DFT results

monoclinic hafnium oxide, Nb dopant on a Hf site neighboring a vacancy on the O sublattice, charge +2, spin 1/2, on the O site with 3 Hf at a mean 2.08 Å, about C1 symmetry, nucleus: Hf with 7 O at 2.04 to 2.27 Å, 3.42 Å from the atom with the most spin; HSE06 (remark: hardly checked against measurements for such a metal; the isotropic part lacks core polarization); principal ¹⁷⁷Hf hyperfine value (smallest in size) 10.7 MHz; principal ¹⁷⁷Hf hyperfine value (middle in size) 11.2 MHz; principal ¹⁷⁷Hf hyperfine value (largest in size) 12.3 MHz